First-principles data

r2SCAN+D3(BJ) predicts that AlF6La (space group Fm-3m) (remark: without LO-TO splitting) has a highest-frequency Γ mode without LO–TO splitting of 639 cm⁻¹.